Computed values

## ZnCdHg2S3Se in Pmm2
DFT (PBE) results
volume: 26 Å³/atom